Calculated properties

Formula	Symmetry	Case	Functional	Result
holmium iridium germanide (Ho3IrGe3)	C2/m	-	r2SCAN	mass density 10.33 g cm⁻³; decomposition energy (negative if stable) 13 meV atom⁻¹; D(EF) 0.50 per eV per atom
Sr-Mg compound SrMg5	P6/mmm	(11-20) surface plane	r2SCAN	WF 3.42 eV
Nb-Ga compound Nb3Ga2	P4/mbm	(301) surface plane	r2SCAN	surface energy 2.49 J/m²
Sc5SiTe4	R-3m	-	PBEsol	V/N 23.6 A^3/atom
C2 O6 Rb3	Pnnm	-	r2SCAN	enthalpy of formation -1.70 eV per atom
Ti-Nb-Pd compound Ti2NbPd	P4/mmm	-	r2SCAN+rVV10	enthalpy of formation -0.32 eV per atom
lanthanum bismuth oxide (La4Bi2O)	I4mm	-	r2SCAN+rVV10	calculated E_gap 0.00 eV
calcium gadolinium oxide (CaGdO2)	R-3m	(10-17) surface plane	r2SCAN	WF 3.06 eV